Computed values

DFT-r2SCAN run on a-Ga2O3, O atom (bonded to 3 Ga; 3.88 Å from the defect) at interstitial H (charge -1; as a hydroxyl; nearest metals Ga at 2.5 Å, Ga at 2.5 Å, Ga at 2.8 Å, Ga at 3.0 Å and Ga at 3.0 Å) (remark: such values missed their lab check; a learned potential made the glass; metals trap two of the electrons, and in HSE06 such forms are almost never as stable as charge +1; includes a lasting rearrangement of the glass) finished: oxygen-17 quadrupolar coupling C_Q = 6.95 MHz, EFG asymmetry parameter η = 0.30
r²SCAN on r²SCAN+rVV10 geometries run on bare β-Si3N4(0001), surface N atom (bonded to Si, and to W of the adsorbate; 0.1 Å below the adsorbate-free surface's top heavy atom) beside reacted WF6 (split into F4W (on N and Si) and 2 × F (on Si)), coverage 0.67 per nm² (remark: the surface is metastable, as it has a lower form; other products may be lower; less sure, as electrons probably drifted into a level that the hole pulls down) finished: Bader charge on core-ionised N, counting the hole's positive charge = -1.11 e
CCSD(T)//PBE0-D3(BJ) run on gas-phase reaction Y(OEt)3 + NH3 → Y(NH2)(OEt)2 + EtOH (remark: not checked against measurements; the saddle lies below the separated products; the reactants first form a complex; the barrier from the reactants' complex may be much higher) finished: enthalpy of activation at 298 K (one step, relative to separated reactants) = -30.1 kJ/mol
PBEsol + Landauer transport run on Si substituted for Ti at the (101) twin boundary in TiSi2 (C54 structure), solute density 2.49 per nm², axis labels chosen so that a < b < c (remark: the same calculation in r2SCAN missed its lab check on pure metals' clean boundaries; may not be converged) finished: added area-specific resistance vs. the undoped boundary = 0.354 fΩ m², RA product = 1.32 fΩ m², ⟨R⟩, average electron reflection probability = 46.0 %, Landauer G/A = 0.3474 ×10¹⁵ S/m²
r²SCAN-D4//ωB97X-D3(BJ) run on gas-phase abstraction Ir(MeCp)(chd) + NH2 → Ir(cyclo[C(CH2)CHCHCHCH])(chd) + NH3, chd: 1,3-cyclohexadiene (remark: the same calculation in ωB97M-V missed its lab check on transition metals' reaction enthalpies) finished: H(products) − H(reactants) at 298 K = -68.0 kJ/mol
rev-vdW-DF2 run on CuCl on the (111) surface of copper (remark: this method missed its lab check on binding energies) finished: adsorption free energy in the harmonic approximation at 200 °C and 10 Pa = -1.27 eV, adsorption free energy in the harmonic approximation at 300 °C and 10 Pa = -1.04 eV, adsorption free energy in the harmonic approximation at 400 °C and 10 Pa = -0.81 eV
DFT-r2SCAN run on tetragonal WSi2 [#139], self-supporting film (orientation (110), thickness 0.68 nm), 3 atomic layers thick, top surface covered by an ordered hydrogen overlayer at 5.6 atoms nm⁻² (remark: this method missed its lab check on elements' work functions) finished: average work function of the top and bottom surfaces = 4.76 eV
DFT-HSE06 run on Si vacancy near the interface of SiO2 on the polar faces of 4H-SiC (model 4), site bound to 4 C in 4H-SiC, 3.8 Å from interface 2, where its (000-1) carbon face meets SiO2 (remark: one site in one model; this method missed its lab check) finished: isotropic part of the C-13 hyperfine tensor on the atom with the most spin, charge state -2 = 64.4 MHz
rev-vdW-DF2 run on reaction Ru(EtCp)* → Ru* + (EtCp)* on Ru/Si-terminated CsCl-type RuSi(110) finished: Ru-C separation at the saddle point for the dissociating bond = 2.62 Å, magnitude of the TS imaginary frequency with the slab atoms held fixed = 72 1/cm, net QTAIM charge on the adsorbate in the transition state = -0.83 e, zero-point energy contribution to the forward activation barrier = -0.07 eV
r²SCAN-D4//ωB97X-D3(BJ) run on gaseous InMe3(SMe2), name: (dimethyl sulfide)trimethylindium (remark: not checked against measurements) finished: vertical ionisation energy (VIE) = 8.03 eV, ionization energy (adiabatic) = 7.14 eV
r²SCAN + one-dimensional multiphonon theory with HSE06 coupling run on monoclinic ZnGaInO4 [#10], V_Ga–H_i, ordered-cation model, N↑ − N↓ equivalent to 1 μB at q = -1 and 0 μB at q = -2 (remark: one charge is never the lowest (negative U); depends on where the coupling is taken; such values missed their lab check badly, and real capture can be far faster) finished: direct multiphonon electron capture cross-section at room temperature, charge state -1 = 3.7e-21 cm²
DD-PBE0 run on substitutional F at the O site in a-InGaZnO with In:Ga:Zn = 2:1:2, site: O, original bonds: O–Ga 1.82 Å, O–Ga 1.85 Å, O–Zn 1.98 Å (remark: a learned potential made the glass; not checked against measurements; one site in one model) finished: V_O filling energy per ½F2 (charge 0 vacant, +1 occupied, εF at the CBM, negative if energy is released) = -4.30 eV, V_O filling energy per ½F2 (charge +2 vacant, +1 occupied, εF at the CBM, negative if energy is released) = -4.44 eV
HSE06 + Boltzmann transport with a constant mean free path run on MgZn2-type Mg2Ba, structure optimized with r2SCAN (remark: not checked against measurements) finished: orbital contribution to the transverse MR ratio (3-axis avg., B·λ = 100 T·nm) = 2.9 %, orbital contribution to the transverse MR ratio (3-axis avg., B·λ = 1000 T·nm) = 79 %, ordinary (orbital) longitudinal magnetoresistance averaged over three axes at a field–mean-free-path product of 100 T nm = 1.2 %, ordinary (orbital) longitudinal magnetoresistance averaged over three axes at a field–mean-free-path product of 1000 T nm = 17 %
r²SCAN+rVV10 run on P42/nmc tetragonal Hf0.5Zr0.5O2 containing 6.25% titanium on the metal sites, in-plane lattice fixed to the polar phase's (001) plane at -1% biaxial strain, most stable orientation of this phase, one Hf15Zr15Ti2O64 special quasirandom structure finished: effective coordination number of titanium = 4.6, average bond length lav of Ti = 1.907 Å, effective coordination number of hafnium = 6.4, average bond length lav of Hf = 2.117 Å, effective coordination number of zirconium = 6.7, average bond length lav of Zr = 2.142 Å
HSE06 + a hydrogenic model with r²SCAN's band mass run on In4AsP3 [P-43m], S on P's site, an ordered alloy (remark: this method missed its lab check) finished: (+/0) level relative to the valence band maximum = 1.15 eV, donor ionization energy (+/0) = 0.00 eV
PBEsol on r²SCAN geometries run on La on Ta's site in amorphous Ta36Si14N50, mean over sites (remark: not checked against measurements; a learned potential made the glass; only 1 site gave a value) finished: substitutional defect formation energy (bulk La and bulk Ta reservoirs) = -0.93 eV